Computed values

two-dimensional SnSe monolayer with the SnS-type lattice, nonpolar phase at the polar phase's lattice constants, under +4% biaxial strain
functional: DFT (PBEsol)
remark: not checked against measurements
total energy with respect to the polar structure: 29.38 meV per 4-atom cell

two-dimensional GeS monolayer with the SnS-type lattice, at -2% strain along the zigzag axis with the other axis held, in a form with the polar displacement turned along the zigzag axis, on the polar form's lattice
functional: DFT (PBEsol)
remark: not checked against measurements
total energy with respect to the polar structure: 100.94 meV per 4-atom cell

single-layer SnS sheet with the SnS-type lattice, at +4% strain along the zigzag axis with the other axis held, in a form with the cell's two metals shifted opposite ways, on the polar form's lattice
functional: r2SCAN+rVV10
remark: not checked against measurements
total energy with respect to the polar structure: 74.32 meV per 4-atom cell

an SnS-type monolayer of GeSe, at +2% biaxial strain, in a form with the polar displacement turned along the zigzag axis, on the polar form's lattice
functional: r2SCAN meta-GGA
remark: not checked against measurements
total energy with respect to the polar structure: 777.71 meV per 4-atom cell